First-principles data

formula	symmetry	case	theory	remark	result
monoclinic HfO2	P21/c	S on O's site next to Sr on Hf's site, charge +1, spin 1/2, on the O site with 3 Hf at a mean 2.08 Å, about C1 symmetry	hybrid DFT (HSE06)	this charge is never the stable one	total net spin on hafnium atoms 0.01 electrons; total net spin on oxygen atoms 0.48 electrons; total net spin on sulfur atoms 0.48 electrons; total net spin on strontium atoms 0.02 electrons
metal-insulator-metal stack of monoclinic (010) HfO2 with (001) TiN electrodes	-	O atom (bonded to 1 Si at 1.68 Å and 2 Hf at 2.15 to 2.31 Å; bonded to the added Si; 2.1 Å into the monoclinic HfO2(010) from the electrode's outer plane) at Si on Ti's site (0.5 Å outside the electrode's outer plane) in a stack	LAK ΔSCF on r²SCAN geometries	atoms' shifts narrowly missed their lab check; one small model of the interface; the stack has a lower, rebuilt form	O 1s core-level shift (CLS) referenced to the same atom in the defect-free cell 1.11 eV
substitutional Ag on the Ti site 4.2 Å below the Si-terminated C49-TiSi2(021) surface	-	cell axes ordered a < c < b	RPBE on rescaled rev-vdW-DF2 geometries	the same calculation in rev-vdW-DF2 missed its lab check on pure metals; the real surface would probably be partly covered by its own adatoms	formation energy of substitutional Ag on the Ti site (referenced to the elemental solids) 4.25 eV; energy of the impurity at this site relative to the same kind of site 4.5 Å deep (negative means more stable here) 0.17 eV
VN(001)/P4mm-PbTiO3(001)/VN(001) capacitor under short-circuit boundary conditions	-	16 cation planes thick, ending in TiO2 below and PbO above, rock-salt VN strained to fit the film, abrupt single-domain model, polarized away from the top interface, planes counted from the interface that the polarization points away from	r²SCAN+rVV10	not checked against measurements; the electrode is strained by up to 5.3%	mean QTAIM charge of the cations in cation plane 13 1.42 e; mean QTAIM charge of the cations in cation plane 14 2.27 e; mean QTAIM charge of the cations in cation plane 15 1.44 e; mean QTAIM charge of the cations in cation plane 16 1.99 e
Ru (ruthenium)	P63/mmc	cleavage along a (0001) plane doped with Cd at Ru sites, cadmium sheet concentration 3.95/nm², equivalent to 1 in every 4 primitive planar cells, neutral supercell, split at an interlayer distance of 2.13 Å	DFT (r2SCAN)	r2SCAN probably overstates the clean faces' magnetism	max. atomic magnetic moment (rigid opening displacement δ = 0.45 Å) 0.49 Bohr magnetons; max. atomic magnetic moment (rigid opening displacement δ = 0.54 Å) 0.51 Bohr magnetons; max. atomic magnetic moment (rigid opening displacement δ = 0.65 Å) 0.52 Bohr magnetons; max. atomic magnetic moment (rigid opening displacement δ = 0.9 Å) 0.54 Bohr magnetons; max. atomic magnetic moment (rigid opening displacement δ = 1.4 Å) 0.58 Bohr magnetons; max. atomic magnetic moment (rigid opening displacement δ = 2.2 Å) 0.61 Bohr magnetons
initially clean Si(100)-p(2×2) (asymmetric dimers) with 0.8 HCl/nm² added	-	recoil ejection of H from the surface, single trajectory, H bonded to 1 surface Si atom and 0.49 Å lower than the highest atom, given 3.683 eV of kinetic energy along the outward normal, 1.18 nm² supercell, T = 0 K	r²SCAN molecular dynamics	-	peak restoring force on H 2.93 eV/Å; upward displacement of the H atom at maximum force 0.53 Å; θ_exit (from the surface normal, as the H comes clear) 27 degrees; tangential kinetic energy of the hydrogen atom as it breaks free of the surface 0.05 eV; kinetic energy of the substrate when H clears the surface 0.03 eV; maximum substrate atom displacement at the moment of H escape 0.07 Å
amorphous oxide with a metal composition of In:Ga:Zn = 2:1:2	-	In atom (bonded to 4 O and 1 H; to 4 O without the defect; 2.07 Å from the defect) at interstitial H (charge -1; as H on metal; nearest metals Zn at 1.6 Å, In at 2.1 Å, In at 2.6 Å, In at 3.0 Å and In at 3.4 Å)	HSE06 on r²SCAN geometries	such values missed their lab check, which had only other elements; a learned potential made the glass; usually not the lowest form at this charge; the sign means little, as η is near 1	¹¹⁵In quadrupolar coupling constant C_Q 185 MHz
O vacancy with added NH near the interface of amorphous Al2O3 on amorphous InGaZnO4	-	0.7 Å into the a-InGaZnO4 from interface 2	hybrid DFT (HSE06)	one site in one model; the glass itself may hold the carrier; the passivant doesn't stay bonded at the defect; includes a wider rearrangement of the stack; an unsure charge correction; this method missed its lab check	(+6/+2) charge transition level above the a-InGaZnO4 VBM 0.98 eV
monoclinic zirconia	-	(Nb_Zr–Va_O) defect complex, charge -1, spin 1, on the O site with 4 Zr at a mean 2.21 Å, about C1 symmetry, nucleus: Zr with 6 O at 2.01 to 2.32 Å, 3.3 Å from the atom with the most spin	DD-PBE0 on HSE06 geometries	hardly checked against measurements for such a metal; the isotropic part is numerically unsure by about 3 MHz; the isotropic part lacks core polarization	a_iso(⁹¹Zr) 6.91 MHz
splitting of Si(CH3)2* into co-products SiCH3* and CH3* on the (111) face of platinum	-	-	RPBE//rev-vdW-DF2	-	activation energy from the adsorbed reactant 0.50 eV
rutile SnO2	P42/mnm	Zn on Sn's site, charge 0, spin 1, about C2v symmetry, nucleus: O with 2 Sn at 2.03 Å and 1 Zn at 2.08 Å, 2.92 Å from the atom with the most spin, mean of 2 alike	r²SCAN on HSE06 geometries	a lower, rearranged state exists	¹⁷O C_Q 5.46 MHz; net spin within the atom's Voronoi cell 0.056 electrons
amorphous oxide with a metal composition of In:Ga:Zn = 3:1:1	-	no defects introduced	LAK ΔSCF on r²SCAN geometries	such values missed their lab check; a learned potential made the glass	sample-minus-crystalline In2O3 shift in the mean O 1s − In 3d binding-energy difference, max over 8 quenched samples 0.05 eV; 1σ dispersion over 8 quenched configurations of the change in the site-averaged BE difference, O 1s minus In 3d 0.04 eV; shift in mean E_B(O 1s) − E_B(Zn 2p) with respect to crystalline ZnO, mean over 8 quenched samples -0.42 eV; shift of the mean BE(O 1s) − BE(Zn 2p) versus crystalline ZnO, minimum over 8 quenched samples -0.56 eV; sample-minus-crystalline ZnO shift in the mean O 1s − Zn 2p binding-energy difference, max over 8 quenched samples -0.33 eV; 1σ dispersion over 8 quenched configurations of the change in the site-averaged BE difference, O 1s minus Zn 2p 0.08 eV